At the MACE-MPA-0 (machine-learned potential) level, a (100) slab of LaNiGeN [P4/nmm, no. 129] (7.6 Å thick film) shows a surface energy of 1.1 J/m2. At the r2SCAN meta-GGA level, the (100) surface of HgZnSe2 [Pna21] (3.6 Å film) shows a surface energy of 0.2 J/m2. At the DFT-LDA level, a (0001) slab of YAgSSe [R-3m, no. 166] (10.9 Å thick film) shows a surface energy of 0.5 J/m2. According to GGA-PBEsol, a (110) slab of Ti4AlSb [C2/m, no. 12] (6.8 Å thick film) has a surface energy of 2.1 J/m2. According to GGA-PBEsol, the (010) surface of MnFeGe [Pmmn] (5.7 Å film) has a surface energy of 2.2 J/m2. According to DFT-LDA, the (001) surface of Zr2TiO6 [P42/mnm] (14.1 Å film) (remark: doubtful: it includes the strain energy of another functional's geometry) has a surface energy of 2.2 J/m2. According to GGA-PBEsol, a (100) slab of YCuBC [P4/nmm, no. 129] (7.1 Å thick film) has a surface energy of 2.2 J/m2. According to r2SCAN+D3(BJ), a (001) slab of Ti4C2O [C2/m, no. 12] (13.9 Å thick film) has a surface energy of 2.7 J/m2.